formula & space group & system & theory & result \\
\hline
Pt4CuAl3 & P2/m & on the lattice of Ag4CuAl3 & SevenNet-0 (machine-learned potential) & G_Hill 6.60 GPa; E_VRH 19.38 GPa; Voigt-Reuss-Hill Poisson ratio ν_VRH 0.467; longitudinal sound speed in the polycrystalline material 3.010 km s⁻¹; transverse acoustic velocity v_T in polycrystalline form 0.748 km s⁻¹; Debye temperature from elastic constants 100.3 K \\
Mn7Os & I4/mmm & - & SevenNet-0 (machine-learned potential) & G_Hill 52.50 GPa; E_VRH 146.6 GPa; single-crystal elastic constant C11 276.3 GPa; single-crystal elastic constant C12 224.8 GPa; single-crystal elastic constant C13 222.2 GPa; single-crystal elastic constant C33 246.0 GPa \\